an adatom of Y on free-standing monolayer 2H-WS2; DFT-HSE06 (remark: the same atoms are lower as another defect; such sites, shapes and spins missed their lab check); Y atom height h relative to the outer atomic plane of the sheet at charge +1 1.84 angstrom; Bader charge of Y for the defect in charge state +1 1.44 e; spin magnetic moment per supercell, charge state 0 3 μ_B; nearest-neighbor Y–S distance in charge state 0 2.64 angstrom; Y atom height h relative to the outer atomic plane of the sheet at charge 0 1.91 angstrom; Bader charge of Y for the defect in charge state 0 1.15 e